DFT results

PBEsol gives As1 Ca2 Cd1 Sb1 (space group Cmc21) a calculated E_g of 0.71 eV.
r2SCAN gives intermetallic IrNi4 (space group I4/m) a calculated E_g of 0.00 eV.
rSCAN gives the (110) surface of Mg2SSe (space group I-42d) (6.1 Å film) a calculated E_g of 3.25 eV.
HSE06 predicts that a slab cut parallel to the (110) plane of intermetallic Pt3Cu (~10 Å thick ({100} of the parent cubic lattice)) has a calculated E_g of 0.00 eV.
r2SCAN+D3(BJ) predicts that the zirconium sulfide ZrS2 (space group R-3m) has a calculated E_g of 1.08 eV. In the lab, ZrS2 (P-3m1) shows a band gap of 1.82 eV.
HSE06 predicts that a slab cut parallel to the (001) plane of intermetallic LaPtGa2 (slab thickness of about 9 Å, indexed in the ordered cell, Ga atoms nearest the surface replaced with Sn) has a calculated E_g of 0.00 eV.
HISS+SOC gives the (100) face of copper indium aluminum telluride Cu2InAlTe4 (space group I-4) (15.2 Å thick film) a calculated E_g of 1.85 eV.
HISS+SOC predicts that a (001)-oriented N4 O1 Sr8 surface (space group F-43m) (5.4 Å thick film) has a calculated E_g of 0.00 eV.